Calculated properties

## zinc-blende GaAs (space group F-43m), N on As's site next to Si on As's site, charge -1, Cs symmetry, local vibrational mode: the 6th highest of 6, mainly a stretch of Ga-Si
r2SCAN results
proportion of the vibrational mode's kinetic energy localised on the silicon of the defect: 0.79
kinetic energy fraction of the mode localized on a Ga neighbor at 2.12 Å from the defect N: 0.12
greater of the fractional contributions to the mode kinetic energy from the 2 Ga neighbours 2.37 Å away from the Si of the defect: 0.03
squared amplitude of the normalised mass-weighted eigenvector on a Ga atom 2.37 Å from the defect Si, smaller of 2 such values: 0.03
kinetic energy fraction of the mode localized on a Ga neighbor at 2.41 Å from the defect Si: 0.02
vibration angle of the defect's Si atom from a ⟨111⟩ direction: 5 degrees

## zircon (ZrSiO4), Cr_{Si} center
HSE06 results
remark: less sure for a partly filled d or f shell; the host's gap may be too narrow; this method missed its lab check
trap level Et − Ev (+1/+2): 1.19 eV
trap depth Ec − Et (+1/+2): 5.27 eV
trap level Et − Ev (0/+1): 1.93 eV
trap depth Ec − Et (0/+1): 4.53 eV
trap level Et − Ev (-1/0): 3.76 eV
trap depth Ec − Et (-1/0): 2.70 eV

## SiMe3(NMe2) adsorbed on α-cristobalite SiO2(101) with 4.9 OCH3 per nm², coverage 0.61 per nm², reacted: split into SiC3H9 (on O) and C3H9N (with CH3 from the surface, unbound), 1 Si-N bond opened
ωB97M-V//r2SCAN+rVV10 results
remark: not checked against measurements; other products may be lower
reactive adsorption energy E_ads vs. gas-phase adsorbate (more negative = stronger binding): -1.73 eV

## gaseous MoO2(OH)2, name: dihydroxodioxomolybdenum
binary-encounter-Bethe (BEB) theory on G0W0 levels//ωB97X-D3(BJ) results
remark: not checked against measurements
total electron impact ionisation cross-section at 100 eV: 11.3 Å²
total electron impact ionisation cross-section at 200 eV: 9.77 Å²
total electron impact ionisation cross-section at 500 eV: 6.14 Å²
total electron impact ionisation cross-section at 1000 eV: 3.83 Å²

## non-crystalline In-Ga oxide of metal composition In:Ga = 1:5, O atom (bonded to 3 Ga; 3.46 Å from the defect) at an O vacancy with one H 2.2 Å away (charge -1; as H on metal; the missing O was bonded to 3 Ga; the metals nearest to the vacant site are Ga at 1.5 Å, Ga at 1.6 Å, Ga at 2.2 Å, In at 3.2 Å and Ga at 3.4 Å)
r2SCAN results
remark: not checked against measurements; a learned potential made the glass; metals trap two of the electrons, and in HSE06 such forms are almost never as stable as charge +1; without the cell's charged background, about 0.2 eV higher per unit of positive charge; with the core hole its sign may differ
O 1s XPS binding energy shift (initial-state approximation) referenced to the mean of all O sites in the defect-free film: -0.28 eV
defect-induced initial-state shift in the O 1s binding energy of the same atom: -0.18 eV

## β-ZrF4(100) surface, reaction Zr(en)* + 4 F* → Zr vacancy + ZrF4(en)(g) (en = ethylenediamine) at a top Zr atom (originally bonded to 6 F), periodic surface cell, 1.54 nm² in area
r2SCAN+rVV10 results
remark: not checked against measurements
energy required for desorption of the etch product: 4.36 eV

## Si(100)-(2×1):H,OH with one of each on every dimer and all OH along the same edge of the row, Br atom (bonded to Si of the surface; one of 2 alike) of reacted Br2 (split into 2 × Br (on Si)), coverage = 0.85/nm2
HSE06 ΔSCF on r2SCAN+rVV10 geometries results
remark: its lab check passed, but had no case like this; the surface is metastable, as it has a lower form; other products may be lower
Br 3d5/2 core-level binding energy (CLBE, from the surface's pre-adsorption vacuum level, aligned to one measured peak): 73.98 eV

## ferroelectric orthorhombic hafnia, nearest-neighbor F_{O}–N_{O} pair, charge +1, spin 1/2, on the O site with 3 Hf at a mean 2.10 Å and the O site with 3 Hf at a mean 2.10 Å, about C1 symmetry, nucleus: O with 4 Hf at 2.12 to 2.24 Å, 2.79 Å from the atom with the most spin
HSE06 results
remark: the electron may be partly the host's own
smallest-magnitude principal value of the ¹⁷O hyperfine tensor: -5.59 MHz
intermediate-magnitude principal value of the ¹⁷O hyperfine tensor: -5.65 MHz
¹⁷O principal hyperfine coupling constant (largest in magnitude): -17.7 MHz
core-polarization contribution to the ¹⁷O isotropic hyperfine coupling constant: 3.01 MHz